DFT results

platinum tin germanide PtSnGe [F-43m]
functional: r²SCAN
stiffness coefficient c11: 148 GPa
stiffness coefficient c12: 101 GPa
stiffness coefficient c44: 16.8 GPa

intermetallic Pd3Cu3Au2 [Pmmm]
functional: r²SCAN
stiffness coefficient c11: 190 GPa
stiffness coefficient c12: 146 GPa
stiffness coefficient c13: 158 GPa
stiffness coefficient c22: 212 GPa
stiffness coefficient c23: 146 GPa
stiffness coefficient c33: 214 GPa